Simulation summary

r2SCAN+rVV10 gives the reaction Si-O + NH3 → Si-NH2 + H-O of one molecule with one Si-O bond in amorphous CaMgSi2O6 (at one 1.68 Å bond picked as typical, with the attacked Si bonded to 4 O, and the leaving O to 2 Si and 1 Mg at angles of 96° and 126° to the bond, at the transition state) (remark: a learned potential made the glass; other bonds change too) a net Bader charge of the silicon atom under attack of 3.19 e, a partial charge (Bader) on the leaving O of -1.52 e, a Bader charge on the N atom of the molecule of -1.61 e and an atoms-in-molecules (AIM) net charge of the transferred hydrogen of 0.57 e.

r2SCAN+rVV10 gives interstitial O near the interface of amorphous HfO2 on monolayer WSe2 (0.2 Å into the monolayer WSe2 from interface 1, bonded to 1 Hf + 1 Se at charge 0, bonded to 3 Hf at charge -2) (remark: one site in one model; the defect moves or rebonds away from this site; not converged with the cell's size; its depth differs with its charge; the same calculation in HSE06 missed its lab check) a spacing of the (q/q−1) and (q+1/q) charge transition levels, U_eff = ε(q/q−1) − ε(q+1/q), at q = -1 of -2.52 eV.

LAK on r2SCAN geometries gives a Ga atom (bonded to 4 O; 2.55 Å from the defect) at interstitial H (charge +1; as a hydroxyl; nearest metals Ga at 2.3 Å, Ga at 2.5 Å, Ga at 2.6 Å, Ga at 2.7 Å and Ga at 2.9 Å) in indium gallium oxide (amorphous, 1 In per 5 Ga) (remark: such values missed their lab check; a learned potential made the glass) a ⁷¹Ga quadrupole coupling C_Q (eQV_zz/h) of 8.2 MHz.

DFT (r2SCAN) predicts that planar-constrained hexagonal h-GaN with 8.33% of the cations replaced by In (clamped to the wurtzite phase's (0001) plane at -1% biaxial strain, one quasi-random Ga44In4N48 cell) (remark: not checked against measurements) has an a lattice parameter of 3.182 Å and a unit-cell parameter c of 5.361 Å.

rev-vdW-DF2 predicts that Rh(acac)(cod) adsorbed on Rh(211) precovered with 4.5 Si per nm² (1.78 nm² cell, acac: acetylacetonate, cod: 1,5-cyclooctadiene) has a shortest interfacial Rh–Si bond, adsorbate Rh to surface Si of 3.02 Å, a shortest interfacial C–Rh bond, adsorbate C to surface Rh of 2.11 Å, a shortest interfacial O–Si bond, adsorbate O to surface Si of 1.72 Å, a longest C-C bond length in the adsorbate of 1.54 Å, a maximum Rh-O bond length within the adsorbate of 2.15 Å and a maximum C-O bond length within the adsorbate of 1.46 Å.

HSE06-D3(BJ) on r2SCAN+rVV10 geometries predicts that a defect-free freestanding 1H-MoTe2 monolayer with one Ne atom on it (remark: r2SCAN+rVV10 missed its lab check on the few such cases measured; partly strain, at r2SCAN+rVV10's lattice constant) has a saddle-point energy for passage through the sheet, referenced to the gas phase of 5.75 eV, a penetration barrier relative to the physisorption minimum of 5.78 eV and an E(highest point of passage) − E(well inside the opening) of 0.52 eV.

harmonic transition-state theory on r2SCAN+rVV10//rev-vdW-DF2 predicts that the reaction Ir(CH2CHCHCH2)(Cp)* → Ir(Cp)* + CH2CHCHCH2* on Ir(111) precovered with 5.6 NH per nm² (1.61 nm² cell) (remark: the same calculation in rev-vdW-DF2 missed its lab check on clean surfaces' barriers; the layer has a lower arrangement that the search missed; counts from the reactant's rearranged layer; the top may be too high, as its layer is in a higher form than the reactant's; the search may have missed a lower arrangement of the layer; DFT didn't follow the whole path; may be too fast, as any rise to the separated fragments isn't counted) has a log10 of the reactive uptake coefficient at 300 °C, excluding site blocking by the layer of -15.2.

hybrid DFT (HSE06) predicts that In on Hf's site near the interface of amorphous HfO2 on amorphous InGa3Zn2O8 (5.7 Å into the amorphous HfO2 from interface 1, at a site bonded to 7 O) (remark: one site in one model; shallow levels aren't counted) has a most stable defect charge state with the Fermi energy at the amorphous InGa3Zn2O8 valence-band edge of 1 e and a thermodynamically stable charge state for EF at the a-InGa3Zn2O8 CBM of -1 e.

DFT (r2SCAN) predicts that an In atom (neighbours O at 2.04, 2.05, 2.10 and 2.28 Å; nearest metal Ga at 3.07 Å; 2.33 Å from the defect) at an O vacancy with one H 3.4 Å away (charge 0; as H on metal; the missing O was bonded to 3 In and 1 Ga; the metals nearest to the vacant site are In at 1.6 Å, Ga at 2.2 Å, In at 2.3 Å, In at 3.3 Å and Ga at 3.6 Å) in amorphous In-Ga oxide (In:Ga = 1:1) (remark: a learned potential made the glass; this form is never the stable one in HSE06) has a Ns↑ − Ns↓ in the atom's PAW sphere of 0.025 electrons, an on-site p spin magnetisation within the PAW radius of 0.034 electrons and a spin-up minus spin-down d occupation in the atom's PAW sphere of 0.013 electrons.

PBE0-D3(BJ) on r2SCAN+rVV10 geometries predicts that the reaction Si-H + H2S → Si-SH + H2 of one molecule with one Si-H bond in hydrogenated amorphous silicon (a-Si:H) containing 10% hydrogen (H12Si108 supercell) (at one 1.49 Å bond picked as typical, with the attacked Si bonded to 1 H and 3 Si, and the leaving H to 1 Si) (remark: the same calculation in r2SCAN+rVV10 missed its lab check on reaction energies; a learned potential made the glass; some cells of the glass have a lower form) has a ΔEr (free gas + empty glass → reacted glass + free gaseous byproduct, < 0 if favorable) of 0.15 eV.

r2SCAN+rVV10 gives a loss peak (mostly the symmetric C-H stretch of CH3 bonded to C) in the infrared difference spectrum (after less before, reacting groups only, field normal to the surface, 20 cm-1 line width) of the step Et* → CH2=CH2* + H* (earlier: Et is adsorbed alone) on clean Ru(0001) surface (1.0 nm² cell) (remark: such values missed their lab check in r2SCAN+rVV10; the product may have lower forms) a ν̃_harm of 2993 cm⁻¹.

hybrid DFT (HSE06) gives a Ga vacancy near the interface of HfO2 on GaN(0001) (6.1 Å into the GaN from interface 1, the Ga face, (0001), of GaN against HfO2, at a site bonded to 4 N) (remark: one site in one model; the defect moves or rebonds away from this site; this method missed its lab check) an isotropic N-14 hyperfine coupling constant of the atom with the largest spin density, charge state +2 of 55.2 MHz.

r2SCAN+rVV10//rev-vdW-DF2 predicts that the reaction CH3CH(CH3)OH* → CH3C(CH3)OH* + H* on Mo(110) precovered with 10.7 O per nm² (1.12 nm² cell) (remark: the same calculation in rev-vdW-DF2 missed its lab check on clean surfaces' barriers; the layer has a lower arrangement that the search missed) has a forward barrier Ea,fwd, referenced to the adsorbed reactant of 1.43 eV and a ΔETS relative to the clean surface (gas-phase reference for both) of 0.19 eV.

DFT (r2SCAN) predicts that Rh migration by the vacancy mechanism in HfB2 (P6/mmm) (on Hf's site, paired with a vacancy of Hf) (remark: this method missed its lab check; may not be converged with the cell's size) has an activation energy of diffusion at a fixed vacancy concentration of 4.49 eV.

harmonic transition-state theory on rev-vdW-DF2 predicts that Hf(NH3)Br4(a) → Hf(NH2)Br4(a) + H(a) on HfN(100)-Hf/N (remark: this method missed its lab check on barriers; a much lower path may exist) has a log10(k1/s⁻¹), forward step, T = 200 °C of -4.2, a log10(k1/s⁻¹), forward step, T = 300 °C of -1.3, a log10(k1/s⁻¹), forward step, T = 400 °C of 0.7 and a log10 of the reverse reaction rate per site in s⁻¹ at unit coverages and 300 °C of -6.5.

hybrid DFT (HSE06) predicts that B on Al's site next to Li on Al's site in wurtzite AlN (P63mc) (charge -1, spin 1/2, about C1 symmetry, nucleus: B with 4 N at 1.60 to 1.67 Å, part of the defect, 1.6 Å from the atom with the most spin) (remark: in a test radical the isotropic part was over 25% off the all-electron value) has an isotropic ¹¹B hyperfine coupling constant of -22.8 MHz and a ¹¹B anisotropic hyperfine constant b (A∥ = a + 2b) of 2.53 MHz.